Calculations on a (010)-oriented surface of SrSiO3 (strontium metasilicate) [Pna21] (11.3 Å slab) with optB86b-vdW yield an ionisation energy of 5.62 eV.

With HSE06, we obtain for Zn substituting for Ga (site 3 of 7) in Ga7P5Sb2 [Cm] (1 in 21) (remark: doubtful: the run may have ended in a false, metastable or unconverged electronic or spin state) a net spin magnetization integrated over the cell of 0.000 μB and a maximum local spin moment of 0.041 μB.

With PBEsol, we obtain for hafnium at the zirconium position (Hf_{Zr}) (14-fold site) in Zr3AlN [Cmcm] (x_Hf = 5.56%) a density of electronic states g(E) within roughly 0.4 eV on either side of the Fermi level of 0.607 states/eV per atom.

With r2SCAN, we obtain for SrCaSi [P4/nmm] a bulk modulus K of 35 GPa.

With r2SCAN, we obtain for a neutral oxygen vacancy (V_{O}) (next to 6 La) in La3Y2LuO9 [P3m1] (supercell size: 45 atoms, reference: pure elements) an E_f of 6.80 eV.

Calculations on nitrogen at the oxygen position (N_{O}) (site 1 of 2) in Li2H4O2BrI [Pmm2] (1-in-8 replacement) with SevenNet-l3i5 (machine-learned potential) yield a substitution energy of 3.73 eV.

With r2SCAN, we obtain for ordered Sn0.125Ge0.75Si0.125 [P3m1] an a-axis lattice constant of 4.064 Å and a unit cell dimension c of 26.71 Å.

With LDA, we obtain for the (101) surface of BaAl2Si2 [I4/mmm] (16.0 Å film) a vacuum work function of 4.09 eV.

Calculations on 1T-TiSSe [P3m1] with r²SCAN+D3(BJ) yield a density of electronic states g(E) within roughly 0.2 eV on either side of the Fermi level of 0.165 states/eV per atom and an average Fermi velocity of 2.826 10⁵ m/s.

With HSE06, we obtain for the (100) Sc2InN3 surface [Pmmn] (9.6 Å slab) an ionisation energy of 4.41 eV.

Calculations on a two-dimensional crystal of ordered WSe0.5Te1.5 [P21/m] (2-layer) with rev-vdW-DF2 yield an ionisation energy of 4.71 eV.

With PBEsol, we obtain for Bi7SbP6Se2 [Cm] a mean Bi–neighbor distance (6 nearest neighbors) of 2.948 Å and a mean Sb–neighbor distance (6 nearest neighbors) of 2.921 Å.

Calculations on the (10-10) Mg3Y3CuGe2 surface [P-62m] (6.2 Å slab) with HSE06 yield a vacuum work function of 3.09 eV.

Calculations on bismuth at the titanium position (Bi_{Ti}) in Ti3Ni4 [R-3] (1-in-12 replacement) with PBEsol (remark: doubtful: the cells may differ in a second way, such as a distortion that only some of them made, so their differences needn't come from the stated change) yield a density of electronic states g(E) within roughly 0.4 eV on either side of the Fermi level of 0.751 states/eV per atom.

Calculations on neutral interstitial zinc (Zn_{i}) in Ba3Pt4Zn7 [P-1] (supercell size: 28 atoms, reference: pure elements) with PET-OMat-S (machine-learned potential) yield an E_f of 0.41 eV.

Calculations on the (100) Mg2Ga2Al3 surface [C2/m] (14.2 Å slab) with vdW-DF-cx (remark: doubtful: it includes the strain energy of another functional's geometry) yield a surface energy γ of 0.93 J/m².

With r2SCAN, we obtain for neutral arsenic on the cobalt site (As_{Co}) in Sc5Co2As [Fmmm] (supercell size: 32 atoms, reference: pure elements) an E_f of -2.93 eV.

With HSE06, we obtain for the (101) anatase titanium dioxide surface (7.0 Å slab) a mean nearest-neighbour (NN) spacing of 1.841 Å, a film thickness (nucleus to nucleus) of 5.767 Å and a smallest interatomic separation of 1.771 Å.

With r2SCAN, we obtain for a neutral Al vacancy (next to 4 Sb) in Al5PAsSb3 [R3m] (40-atom cell) a mean radial displacement of the defect's first coordination shell (positive outward) of -0.257 Å and a maximum displacement of a host atom from its unrelaxed position of 0.286 Å.

With LDA, we obtain for the (010) In3AsS3 surface [Cm] (6.1 Å slab) an EA of 4.83 eV.

With r2SCAN, we obtain for the (10-10) Hf3Rh2NiGa3 surface [P-62m] (18.4 Å slab) a computed band-gap energy of 0.00 eV.

With PBEsol, we obtain for TiTa2W2Mo4 [C2/m] an enthalpy of formation of -0.14 eV atom⁻¹.

With r²SCAN+rVV10, we obtain for the (001) YNi4Sn6 surface [I-42m] (13.9 Å slab) a computed band-gap energy of 0.00 eV.

With HSE06, we obtain for Te substituting for As (site 4 of 4) in AlB3As4 [R3m] (1 in 16) a computed largest energy gap near the Fermi level of 0.618 eV and a computed E_LUMO − E_HOMO of 0.000 eV.

Calculations on bismuth at the magnesium position (Bi_{Mg}) (site 1 of 3) in wadsleyite (magnesium orthosilicate) [Imma] (1-in-8 replacement) with r²SCAN+D3(BJ) yield a net spin magnetization integrated over the cell of 1 μB and a maximum local spin moment of 0.182 μB.

With HSE06, we obtain for the (100) ordered Si0.5Sn0.5 surface [Pmna] (H-capped slab of thickness 8.3 Å) an EA of 3.57 eV.

Calculations on In4Al2B2SbAs7 [Cm] with PBEsol yield an enthalpy of formation of 0.02 eV atom⁻¹.

With BEEF-vdW, we obtain for the (10-10) La2Zn6Ge3 surface [P-62m] (19.7 Å slab) (remark: doubtful: it includes the strain energy of another functional's geometry) a surface energy γ of 1.03 J/m².

Calculations on sodium at the potassium position (Na_{K}) in K2P2O5F2 [C2/c] (1-in-8 replacement) with r²SCAN+D4 (remark: doubtful: the cell isn't fully relaxed) yield a computed largest energy gap near the Fermi level of 5.991 eV and a computed E_LUMO − E_HOMO of 5.991 eV.

With HSE12, we obtain for the (110) Sr2Ca surface [I4/mmm] (14.5 Å slab) (remark: doubtful: it includes the strain energy of another functional's geometry) a surface energy γ of 0.36 J/m².

Calculations on the (110) RhIr2Te6 surface [C2/m] (7.9 Å slab) with HSE06 yield a density of electronic states g(E) within roughly 0.2 eV on either side of the Fermi level of 0.418 states/eV per atom.

Calculations on the (11-20) Sb4Te3 surface [R-3m] (8.6 Å slab) with PBEsol yield an EA of 4.39 eV.